Calculations on Rh<sub>i</sub> in Si-I (charge 0, spin 1/2, about C2v symmetry, nucleus: Rh with 10 Si at 2.41 to 2.89 Å, part of the defect and with the most spin) with r2SCAN on HSE06 geometries (remark: transition-metal guests' couplings missed their lab check; sensitive to the k-mesh; the orbital term is left out, and may be large) yield an isotropic ¹⁰³Rh hyperfine coupling a of 32.9 MHz and an axial ¹⁰³Rh hyperfine coupling b (A∥ = a + 2b) of 10.3 MHz.